Calculated properties

r²SCAN+rVV10 run on single Mg adatom at a type-A step edge (square microfacet) of Al(111) finished: distance to the nearest Al atom at the step's foot = 2.86 angstrom, magnitude of the Hirshfeld spin moment at the step's foot = 0.00 μ_B